Calculated properties

Ag3AsSe4 [Pmn2_1]; r2SCAN+rVV10; gap slope with pressure 21.5 meV/GPa; calculated gap slope with log volume -0.93 eV; calculated least direct gap slope with log volume -2.48 eV; hydrostatic bulk modulus 43.1 GPa
thallium cobalt iridium chloride (TlCoIrCl6) [C2]; r2SCAN+U+rVV10; mean Bader charge (Tl) 0.79 e; mean Bader charge (Co) 1.27 e; mean Bader charge (Ir) 1.06 e; mean Bader charge (Cl) -0.52 e
HfSnS4 [C2/m]; r2SCAN+rVV10; hole density of states mass 2.5 m_e; effective density of valence states at 300 K 9.8e+19 per cm³; distance to the next valence band 0.13 eV
rubidium lithium fluoride (Rb2Li3F5) [Ibam]; r2SCAN; electron density of states mass 0.70 m_e; effective density of conduction states at 300 K 1.5e+19 per cm³; distance to the next conduction band 1.24 eV; hole mass 3.6 m_e; hole density of states mass 6.8 m_e; effective density of valence states at 300 K 4.4e+20 per cm³
Hf6PtZn5 intermetallic [Immm]; r2SCAN; calculated band gap with spin-orbit coupling 0.00 eV
K2CrPu3O12 [C2/m]; r2SCAN shifted to the HSE06 gap; refractive index at long wavelengths 2.35; electronic permittivity 5.53; refractive index at 589 nm 2.95; birefringence at long wavelengths 0.142; birefringence at 589 nm 0.478; onset of direct absorption at 1 per μm 2.08 eV
Ca3MgAu4 intermetallic [P4/mmm]; r2SCAN; plasma frequency 6.18 eV; rms Fermi velocity 7.65 ×10⁵ m/s; resistivity times mean free path 10.9 ×10⁻¹⁶ Ω m²; lowest plasma frequency 5.80 eV; highest plasma frequency 6.36 eV; resistivity times mean free path along best axis 10.7 ×10⁻¹⁶ Ω m²
sodium strontium lanthanum fluoride (Na2SrLaF8) [I-4m2]; r2SCAN; quadrupole coupling size (La) 9.04 MHz; highest NQR line (La) 1.94 MHz; field gradient Vzz (F) 5.01 ×10²¹ V/m²; field gradient's asymmetry (F) 0.22
Ca4PtSn3 [Pmm2]; r2SCAN; states at Fermi level with spin-orbit coupling 0.54 per eV per atom
C16H14Cl2CuN4S2 [P2_1/c]; r2SCAN+rVV10 shifted to the HSE06 gap; refractive index at 589 nm (at 19° from a) 1.82; refractive index at 589 nm (along b) 1.88; refractive index at 589 nm (at 13° from c) 1.99
BaCr(PO4)2 [P-3]; r2SCAN+U shifted to the HSE06 gap; refractive index at 589 nm (across c) 2.57; refractive index at 589 nm (along c) 2.25
Hf2PdGa intermetallic [Amm2]; r2SCAN; elastic constant (C11) 218 GPa; elastic constant (C12) 120 GPa; elastic constant (C13) 118 GPa; elastic constant (C22) 167 GPa; elastic constant (C23) 115 GPa; elastic constant (C33) 229 GPa
V2WCr2 intermetallic [Cmcm]; r2SCAN; states at the Fermi level 0.74 per eV per atom
silver ruthenium fluoride (AgRuF7) [P2_1/c]; HSE06; calculated band gap 2.68 eV
Rb3TlTe2O8 [P-3m1]; r2SCAN; energy above hull 36 meV/atom; cohesive energy 3.61 eV/atom; density 4.79 g/cm³; formation energy with spin-orbit coupling -1.332 eV/atom
cobalt tantalum selenide (CoTa2Se6) [P-1]; r2SCAN+rVV10; elastic constant (C44) 13.0 GPa; elastic constant (C55) 20.0 GPa; elastic constant (C66) 8.4 GPa; elastic constant (C14) 2.5 GPa; elastic constant (C15) 4.0 GPa; elastic constant (C16) 0.6 GPa
Li4YNp3Se8 [R-3m]; HSE06; calculated band gap 1.42 eV
copper palladium sulfide (CuPd2S4) [Fd-3m]; r2SCAN; mean Bader charge (Cu) 0.61 e; mean Bader charge (Pd) 0.58 e; mean Bader charge (S) -0.44 e
Hf6FeSb2 [P-62m]; r2SCAN; electrons per atom (filled shells, Hf 5d) 3.1; band centre from the Fermi level (filled shells, Hf 5d) -1.96 eV; electrons per atom (filled shells, Fe 3d) 6.8; band centre from the Fermi level (filled shells, Fe 3d) -2.18 eV; electrons per atom (filled shells, Sb 5s) 1.4; band centre from the Fermi level (filled shells, Sb 5s) -10.59 eV
Pa3IBr7 [P3m1]; r2SCAN+rVV10; mean electron mass 34.00 electron masses
La2Pt3Zn2 intermetallic [Cmcm]; r2SCAN; shear modulus 21.5 GPa; Young's modulus 60.3 GPa; Poisson ratio 0.40; density 11.2 g/cm³; hydrostatic bulk modulus 104 GPa; universal anisotropy index 2.9
Mn2Se3S [P-3m1]; r2SCAN+rVV10; shear modulus 20.5 GPa; Young's modulus 51.8 GPa; Poisson ratio 0.26; density 5.18 g/cm³; hydrostatic bulk modulus 28.0 GPa; universal anisotropy index 3.9
HfTi3Cu2 intermetallic [P4mm]; r2SCAN; interband ε2 (3 eV) 12; interband ε2 (5 eV) 8.6
cesium yttrium thorium sulfide (Cs3YTh2S6) [C2/m]; r2SCAN+rVV10; absorption of a small sphere in water (400 to 700 nm) 5.9 μm²/μm³; absorption of a small sphere in water (700 to 1350 nm) 16 μm²/μm³